An O atom (bonded to 2 In and 3 Zn; to 2 In and 2 Zn without the defect; 3.80 Å from the defect) at an O vacancy (charge +2; the missing O was bonded to 1 In, 1 Ga and 2 Zn; nearest metals In at 2.3 Å, Zn at 2.4 Å, Zn at 2.5 Å, Ga at 2.8 Å and Zn at 3.4 Å) in amorphous InGaZnO4 with a low mass density of 5.24 g cm⁻³ was studied in r²SCAN (remark: such values missed their lab check; a learned potential made the glass), where its oxygen-17 quadrupolar coupling C_Q equals -1.71 MHz and its asymmetry η_Q of the quadrupole coupling tensor equals 0.76.
RuO4 adsorbed on methylated amorphous SiO2 (a model of SiOCH), with 2.8 Si-CH3 and 1.4 OH per nm² (1.45 nm² cell) was studied in transition-state theory on rev-vdW-DF2//r2SCAN+rVV10 (remark: not checked against measurements; a lower, reacted state exists; one patch of a glass that a learned potential made; the slab may have a lower form), where its Arrhenius activation energy of molecular desorption at 250 °C equals 0.37 eV, its log10 of the molecular desorption rate constant in s⁻¹ at 150 °C equals 11.0, its log10 of the molecular desorption rate constant in s⁻¹ at 250 °C equals 11.9, its log10 of the molecular desorption rate constant in s⁻¹ at 350 °C equals 12.5 and its log10 of the molecular desorption rate constant in s⁻¹ at 450 °C equals 12.8.